Calculated properties

r2SCAN+rVV10 run on C13H16O4 [P21] finished: ΔEf = -0.3 eV per atom
DFT (r2SCAN) run on BiAu3 [R-3m] finished: minimum Au–Au interatomic distance = 2.78 Å, shortest Au–Bi distance = 3.24 Å
DFT (r2SCAN) run on InIr5Mg6 [Cmmm] finished: In-site Vzz = 6.11 ×10²¹ V/m², η of the EFG at In = 0.18, magnitude of e²qQ/h at the In site = 114 MHz, highest-frequency In NQR line = 19.0 MHz
DFT (r2SCAN) run on Co5Mo [P-62m] finished: Mo magnetic moment = -0.44 μ_B
DFT (r2SCAN) run on KBaYSi2O7 [P21/c] finished: ΔEf = -3.2 eV per atom
r2SCAN+rVV10 run on ZnNiCaSr [R3m] finished: ΔEf = -0.1 eV per atom
DFT (r2SCAN) run on Ni9FeCr2 [P4/mmm] finished: C11 = 280 GPa, C12 = 149 GPa, C13 = 155 GPa, C33 = 288 GPa, C44 = 147 GPa, C66 = 143 GPa
DFT (r2SCAN) run on Heusler AlNbRu2 finished: ε2 at 3 eV excluding the intraband (Drude) term = 36, ε2 at 5 eV excluding the intraband (Drude) term = 14
r2SCAN+rVV10 run on ReCs2I4Br2 [C2/m] finished: average volume per atom = 39 Å³/atom
DFT (r2SCAN) run on CuB4O7 [Cmcm] finished: average Bader charge of Cu = 1.29 e, average Bader charge of B = 2.44 e, average Bader charge of O = -1.58 e
r2SCAN+SOC run on GaRhNi6 [C2/m] finished: magnetocrystalline anisotropy constant = 0.49 MJ/m³, magnetocrystalline energy = 0.039 meV per magnetic atom, anisotropy field = 2.3 T, magnetic hardness parameter κ = 1.47, BH_max limit = 57 kJ/m³, magnetic polarization J (spin only) = 0.53 T
DFT (r2SCAN) run on NbSnSe2 [P-6m2] finished: position of the reflectivity dip = 550 nm, R_min at the reflectivity dip = 39 %
DFT (r2SCAN) run on Sn3AlNi4La2 [P-4m2] finished: density = 7.56 g/cc
r2SCAN+U run on Rb3PuNb2O8 [P-3m1] finished: average volume per atom = 19 Å³/atom
r2SCAN shifted to the HSE06 gap run on Cu2MnSiSe4 [Pmn21] finished: static refractive index n(0) = 2.67, electronic dielectric constant = 7.14, RI at 589 nm = 3.00, long-wavelength Δn = 0.085, birefringence at a wavelength of 589 nm = 0.079, absorption threshold for vertical transitions at α = 1 μm⁻¹ = 2.22 eV
DFT (r2SCAN) run on La2CuAu2 [C2/m] finished: Bader volume averaged over La sites = 23.3 Å^3, Bader volume averaged over Cu sites = 18.0 Å^3, Bader volume averaged over Au sites = 29.5 Å^3
DFT (r2SCAN) run on Be4NaSbO7 [P6_3mc] finished: Na-site Vzz = 0.009 ×10²¹ V/m², η of the EFG at Na = 0.00, magnitude of e²qQ/h at the Na site = 0.023 MHz, highest-frequency Na NQR line = 0.011 MHz, Sb-site Vzz = -0.29 ×10²¹ V/m², η of the EFG at Sb = 0.00
DFT (r2SCAN) run on AlGa2Ti [I-4m2] finished: unscreened intraband plasma energy = 4.70 eV, lowest bare plasma energy over all polarisations = 4.33 eV, lowest-energy plasmon = 15.89 eV, solar absorptance αs (opaque) = 48 %, visible light transmission (VLT) through a 10 nm film = 17 %, hyperbolic spectral bandwidth Δ(ħω) = 0.00 eV
DFT (r2SCAN) run on La7NiPt4 [Cm] finished: ΔEf = -0.9 eV per atom
r2SCAN+U run on InCeSrCl6 [P-31c] finished: Cl 3p orbital occupancy per atom = 5.5, mean energy of the filled chlorine 3p states measured from the valence band edge = -2.99 eV
r2SCAN+rVV10 shifted to the HSE06 gap run on C4H6MnN6O3 [P21/c] finished: static refractive index n(0) = 1.67, electronic dielectric constant = 2.80, RI at 589 nm = 1.70, long-wavelength Δn = 0.240, birefringence at a wavelength of 589 nm = 0.256, constringence = 40
DFT (r2SCAN) run on Ba2YCu3O6F [Pmmm] finished: ΔEf = -2.2 eV per atom
DFT (r2SCAN) run on La2PtZn3Ge4 [P-4m2] finished: ωp = 3.92 eV, rms electron group velocity at EF = 6.01 ×10⁵ m/s, bulk resistivity × electron mean free path = 22.2 ×10⁻¹⁶ Ω m², lowest Drude plasma frequency = 2.05 eV, highest plasma frequency ωp in any direction = 4.58 eV, ρλ along the most favorable axis = 17.1 ×10⁻¹⁶ Ω m²
r2SCAN+SOC run on C11H13N3O9Zn [P-1] finished: spin-splitting energy ΔE (VB) = 0.00 meV, coefficient α of the SOC-induced valence-band spin splitting = 0.00 eV Å, conduction band spin-splitting energy = 0.00 meV, conduction-band spin-splitting coefficient α = 0.00 eV Å